1. wurtzite GaN in P63mc, Mn on Ga's site next to S on N's site, charge 0, spin 5/2, about Cs symmetry, nucleus: Ga with 4 N at 1.91 to 1.96 Å, 3.02 Å from the atom with the most spin, mean of 2 alike: DD-PBE0 on HSE06 geometries nuclear quadrupole coupling constant (NQCC) of gallium-69 -8.40 MHz, spin-up minus spin-down electron count in the atom's Voronoi cell 0.011 electrons